formula & space group & system & functional & remark & result \\
\hline
Si-Si scission by H2O(l) (Si model cluster: Si(OH)$_{3}$-SiH$_{3}$) & - & microsolvated by 4 additional waters, in pure water, associative channel, not the lowest located & ωB97M-V/C-PCM//B3LYP-D4 & this method missed its lab check & Gibbs energy barrier at 25 °C (largest rise from the reactants or any minimum reached first) 101.6 kJ/mol \\
tantalum phosphide (TaP) & I4$_{1}$md, No. 109 & suspended 0.77 nm diameter [110]-oriented nanowire, 14 atoms per unit cell, composition Ta$_{7}$P$_{7}$, T = 300 K, transport along the wire axis & RPBE on rescaled r²SCAN geometries & not checked against measurements; partly reconstructed from the ideal cut & ballistic conductance 2.45 G₀; ballistic conductance per cross-sectional area 0.399 ×10¹⁵ S/m²; ratio to the bulk's ballistic conductance per area 7.48; ratio to the bulk's conductivity (at the same constant relaxation time) 4.57 \\
Ti-doped t-ZrO$_{2}$ (P42/nmc, 12.5% Ti on cation sites) & - & stress-free, Zr$_{28}$Ti$_{4}$O$_{64}$ SQS supercell, one configuration & PBEsol & the same calculation in r2SCAN+rVV10 missed its lab check; the tetragonal cell is distorted, and is tetragonal only on average & mean static permittivity (at fixed strain) 52.5; lowest principal static permittivity (at fixed strain) 21.0; middle principal static permittivity (at fixed strain) 63.1; highest principal static permittivity (at fixed strain) 73.5 \\
oxygen-deficient brookite TiO$_{2}$ with 1 O vacancy and 2 Ti-site La per 16 f.u. & - & space group P1, fully optimized lattice, most stable atomic arrangement found & r²SCAN+rVV10 & not checked against measurements; the brookite cell is partly reconstructed; the brookite cell's phonons weren't tested & shortest lattice constant 5.216 Å; middle lattice constant 5.392 Å; longest lattice constant 9.589 Å; volume per formula unit 33.70 Å³; largest displacement from an ideal site 1.19 Å \\
loss of F⁺ from gas-phase NiOF⁺ leaving neutral NiO & - & - & ωB97M-V//ωB97X-D3(BJ) & not checked against measurements; the double hybrid and the other functionals disagree; unsure, as CCSD(T) disagrees; a ground state's spin is unsure & dissociation energy at 0 K 10.48 eV \\
α-titanium & P6$_{3}$/mmc, No. 194 & v$_{\mathrm{Ti}}$-Mo$_{\mathrm{Ti}}$ pair, lowest-energy state along the hop path & r²SCAN & a rival form or path lies close; the same calculation in PBEsol missed its lab check & lowest principal value of the elastic dipole (positive if it expands the crystal) -11.3 eV; middle principal value of the elastic dipole (positive if it expands the crystal) -9.2 eV; highest principal value of the elastic dipole (positive if it expands the crystal) 0.6 eV \\
LaPd & Cmcm, No. 63 & - & PBEsol & not checked against measurements & product ρλ of resistivity and mean free path (constant mean free path, along a) 12.8 ×10⁻¹⁶ Ω m²; product ρλ of resistivity and mean free path (constant mean free path, along b) 16.1 ×10⁻¹⁶ Ω m²; product ρλ of resistivity and mean free path (constant mean free path, along c) 9.20 ×10⁻¹⁶ Ω m²; product ρλ of resistivity and mean free path (constant mean free path, averaged over directions) 12.1 ×10⁻¹⁶ Ω m² \\
NiCl$_{2}$(10-14) & - & reaction Ni(hfac)* + Cl* → Ni vacancy + NiCl(hfac)(g) at a top Ni atom (originally bonded to 5 Cl), lateral cell area of 1.44 nm² & ωB97M-V//r²SCAN+rVV10 & not checked against measurements & desorption energy of the etch product 2.88 eV \\
reaction HCHO(a) → HCO(a) + H(a) on δ-Ni$_{2}$Si(100), Ni termination, b < a < c axis convention & - & - & optB88-vdW//rev-vdW-DF2 & the same calculation in rev-vdW-DF2 missed its lab check & activation barrier from the adsorbed reactant 0.40 eV; energy of the transition state relative to the gas-phase reactant -0.69 eV \\
free-standing wurtzite (P6_3mc) ZnO(10-10) slab with 6 cation layers & - & peroxo groups on both faces, from 1 extra O on each per 34 Å², 2×1 cell & r²SCAN+rVV10 & not checked against measurements & surface stress along the cell's 6.46 Å edge (positive if tensile) -1.41 N/m; surface stress perpendicular to the cell's 6.46 Å edge (positive if tensile) -0.20 N/m; magnitude of the shear surface stress along the cell's 6.46 Å edge 0.01 N/m \\
HZO (HfZrO$_{4}$) & P-1, No. 2 & N$_{\mathrm{O}}$ defect, chemically ordered alloy, 2i lattice site, neighbour shell of 1 Hf, 2 Zr and 1 O with mean radius 2.20 Å & HSE06 & - & distance from the N atom to its nearest neighbour, O (charge +5) 1.24 Å; displacement of the N atom from the lattice site (charge +5) 2.17 Å; distance from the N atom to its nearest neighbour, O (charge +4) 1.35 Å; displacement of the N atom from the lattice site (charge +4) 2.13 Å; distance from the N atom to its nearest neighbour, O (charge +2) 1.39 Å; displacement of the N atom from the lattice site (charge +2) 0.93 Å \\
gaseous IrCl2(NH2) & - & name: amidodichloroiridium & binary-encounter-Bethe (BEB) theory on Hartree-Fock orbitals with an ωB97M-V threshold & not checked against measurements; Hartree-Fock's electronic state may differ from DFT's & electron-impact ionization rate coefficient (Maxwellian electrons, kT = 2 eV) 4e-16 m³/s; electron-impact ionization rate coefficient (Maxwellian electrons, kT = 3 eV) 3.1e-15 m³/s; electron-impact ionization rate coefficient (Maxwellian electrons, kT = 5 eV) 1.9e-14 m³/s; electron-impact ionization rate coefficient (Maxwellian electrons, kT = 10 eV) 9.9e-14 m³/s \\
interstitial B in the Al(111) subsurface & - & B areal density 2.0 nm⁻², energetically preferred site between 2.15 and 4.3 Å deep & rev-vdW-DF2 & - & largest displacement of a host atom 0.16 Å; strain energy of the host lattice 0.41 eV \\
O vacancy near the a-Al$_{2}$O$_{3}$/ZnO(11-20) interface & - & 0.5 Å into the ZnO from interface 1, total charge +1, reaction: H in the O vacancy → the vacancy + H on a nearby anion & r²SCAN + transition-state theory with a kT/h prefactor & one path at one site in one model; not checked against measurements & log10 of the zero-point-corrected forward rate per second (at 125 °C) -8.1; log10 of the zero-point-corrected forward rate per second (at 400 °C) 0.7; log10 of the zero-point-corrected reverse rate per second (at 125 °C) 7.0; log10 of the zero-point-corrected reverse rate per second (at 400 °C) 9.7 \\
Si2H6 adsorbed on bare Ir(111) & - & coverage 0.98 per nm², reacted: split into Si2H2 (on Ir) and 4 × H (on Ir), 4 Si-H bonds opened & r²SCAN+rVV10 & - & nonlocal dispersion term of the adsorption energy -0.57 eV \\
otherwise hydrogen-terminated Si(001)-2×1 surface & - & reaction GeH3Cl(g) → GeH3* + Cl* (dissociative adsorption) at the two atoms of one dimer (bare Si and bare Si), periodic cell with a 2.36 nm² cross section & r²SCAN+rVV10 & - & Ge-Si distance at the transition state (a bond that the reaction forms) 3.22 Å; Cl-Si distance at the transition state (a bond that the reaction forms) 2.30 Å; Ge-Cl distance at the transition state (a bond that the reaction breaks) 2.36 Å \\
perovskite SrTiO$_{3}$ with 1 V_Ti + 2 V_O per 8 f.u. & - & lowest-energy configuration found, zero stress, space group P1, pseudocubic axes with a ≤ b ≤ c & PBEsol & not checked against measurements; omits the quantum motion that keeps real SrTiO3 non-polar; includes local shifts around the defects & mean polar displacement of Ti along a 0.040 Å; mean polar displacement of Ti along b 0.065 Å; mean polar displacement of Ti along c 0.038 Å \\
amorphous Si$_{3}$N$_{4}$ film surface with NH$_{2}$ and NH site densities of 4.3 and 4.3 nm⁻², respectively & - & HfCl4 adsorbed on a full inhibitor layer of HCOOH (bound by HCOOH + NH2* → CHO2* + NH3; 4.3 per nm²), lateral cell area: 1.16 nm² & transition-state theory on optB88-vdW//r²SCAN+rVV10 & not checked against measurements; one patch of a glass that a learned potential made; the slab has a lower form; with estimated vibrations & Arrhenius activation energy of molecular desorption (250 °C) 1.58 eV; log10 of the rate constant of molecular desorption in s⁻¹ (150 °C) -1.7; log10 of the rate constant of molecular desorption in s⁻¹ (250 °C) 1.9; log10 of the rate constant of molecular desorption in s⁻¹ (350 °C) 4.3 \\
solid Sn(C6H10NS2)2(C4H9)2 (C6H10NS2 has SMILES S=C([S-])N1CCCCC1, C4H9 has SMILES [CH2-]CCC) & - & molecular crystal, space group C2/c, 2 formula units per primitive cell & rev-vdW-DF2 & this method missed its lab check on differences between like compounds; this functional's sublimation energies depend on the pseudopotentials & static sublimation energy (no vibrations) 186.4 kJ/mol; sublimation enthalpy at 298 K (estimated as the static energy minus 2RT) 181.5 kJ/mol; energy to separate the crystal into unrelaxed molecules 193.2 kJ/mol; energy change of a free molecule on relaxing from its shape in the crystal -6.8 kJ/mol \\
amorphous InGaZnO4 of low density (4.75 g/cm³) & - & O atom (bonded to 2 In and 1 Zn at 1.89 to 2.09 Å), defect-free, quenched sample 3 & HSE06 on r²SCAN geometries & such values missed their lab check; a learned potential made the glass & quadrupole coupling C_Q of ¹⁷O 5.54 MHz \\
CsCu4Se3 & P4/mmm & r2SCAN structure & LAK & - & mean Fermi velocity 2.94 ×10⁵ m/s \\
antimony cluster (n = 3) on a bare monoclinic-phase HfO$_{2}$(-111) substrate & - & most stable of the structures adsorbed flat & r²SCAN+rVV10 & - & shortest Sb-Sb distance within the cluster 2.75 Å; shortest distance to a surface O atom 2.06 Å; net Bader charge on the cluster 0.12 e; net Hirshfeld spin moment on the cluster 0.7 μB; adhesion energy against the free cluster frozen in this shape (positive if bound) 2.17 eV \\
clean (110)-oriented RuAl surface & - & surface Ru atom (bonded to 6 Al and 4 Ru, and to C and Si of the adsorbate; 0.2 Å above the adsorbate-free surface's top heavy atom) beside reacted SiMe3Cl (split into C2H6Si (on Ru), CH3 (on Ru) and Cl (on Al and Ru)), adsorbate coverage of 1.00 per nm² & r²SCAN+rVV10 & other products may be lower & shortest bond length Ru-Al 2.60 Å; longest bond length Ru-Al 2.79 Å; shortest bond length Ru-Ru 2.81 Å; longest bond length Ru-Ru 3.14 Å; bond length Ru-C (to the adsorbate) 2.20 Å; bond length Ru-Si (to the adsorbate) 2.37 Å \\
molybdenum phosphide (MoP) & P-6m2, No. 187 & suspended 0.81 nm diameter [10-10]-oriented nanowire, 20 atoms per unit cell, composition Mo$_{10}$P$_{10}$ & PBEsol on rescaled r²SCAN geometries & not checked against measurements; partly reconstructed from the ideal cut & excess energy over the bulk crystal (0 K) 1.180 eV/atom; excess energy per nominal surface area (0 K) 2.69 J/m² \\
free-standing ZrO$_{2}$ slab (parent phase: polar orthorhombic Pca21, orientation: (111), cation layers: 5) & - & polar axis along c, 3 H$_{2}$O adsorbed on each surface per 46 Å² cell & r²SCAN+rVV10 & not checked against measurements & effective coordination number in cation layer 1 (counted from the polarization's positive face) 6.2; effective coordination number in cation layer 2 (counted from the polarization's positive face) 6.4; effective coordination number in cation layer 3 (counted from the polarization's positive face) 6.5; effective coordination number in cation layer 4 (counted from the polarization's positive face) 6.5; effective coordination number in cation layer 5 (counted from the polarization's positive face) 6.5 \\
Ga in place of one Co atom 4.3 Å below the Co/Si-terminated CoSi(100) surface & - & - & r²SCAN+rVV10 on rescaled rev-vdW-DF2 geometries & the same calculation in rev-vdW-DF2 missed its lab check on pure metals; the slab may have a lower magnetic state; the clean slab may be magnetic & substitution energy (Ga taken from gaseous GaH3 minus 3/2 H2, Co returned to ferromagnetic solid Co) 0.93 eV \\
zirconium thallium carbide MAX phase & - & r2SCAN-optimized geometry & r²SCAN+SOC & - & mean Fermi velocity 6.31 ×10⁵ m/s \\
amorphous Ga-Zn oxide (Ga:Zn = 1:2) & - & Zn atom (neighbours O at 1.96, 1.98, 2.00 and 2.21 Å; nearest metal Ga at 2.88 Å; 2.46 Å from the defect) at an O vacancy (charge +1; the missing O was bonded to 2 Ga and 1 Zn; nearest metals Ga at 1.7 Å, Zn at 1.9 Å, Zn at 2.5 Å, Ga at 3.2 Å and Zn at 3.6 Å) & HSE06 on r²SCAN geometries & a learned potential made the glass; this form is never the stable one in HSE06 & net s spin on the atom (in its PAW sphere) 0.003 electrons; net p spin on the atom (in its PAW sphere) 0.004 electrons; net d spin on the atom (in its PAW sphere) 0.004 electrons \\
In/Ta co-doped tetragonal Hf$_{0.5}$Zr$_{0.5}$O$_{2}$ (P42/nmc) with 6.25% In and 6.25% Ta on the cation sites & - & stress-free, Hf$_{14}$Zr$_{14}$In$_{2}$Ta$_{2}$O$_{64}$ SQS supercell, one configuration & r²SCAN+rVV10 & this method missed its lab check & mean static permittivity (at fixed strain) 63.6; lowest principal static permittivity (at fixed strain) 17.9; middle principal static permittivity (at fixed strain) 81.0; highest principal static permittivity (at fixed strain) 91.8 \\
Bi segregated at the Σ7 (321)[-111] symmetric tilt grain boundary in fcc Au & - & lowest-energy site, one solute atom per 0.95 nm² & r²SCAN & - & shortest Bi-Au distance from the solute 2.89 Å; Bader charge of the Bi solute 0.82 e; Voronoi volume of the Bi solute 21.1 Å³ \\
neutral C atom interacting with a neutral Te atom in vacuum & - & lowest electronic state found, classical scattering, repulsive part of the potential, vs. center-of-mass energy & scalar-relativistic Hartree-Fock & not checked against measurements & momentum-transfer cross section (at 100 eV) 3.05 Å²; momentum-transfer cross section (at 300 eV) 1.69 Å²; momentum-transfer cross section (at 1000 eV) 0.795 Å²; momentum-transfer cross section (at 3000 eV) 0.342 Å² \\
Rh & Fm-3m & in biaxial tension in (100), equal strains in the plane, free along its normal & r²SCAN & run without spin, though a magnetic state lies lower at the highest stress & strain normal to the plane (at 0.8% biaxial strain) -0.7 %; strain normal to the plane (at 2% biaxial strain) -1.7 %; strain normal to the plane (at 4% biaxial strain) -3.5 %; strain normal to the plane (at 6% biaxial strain) -5.3 % \\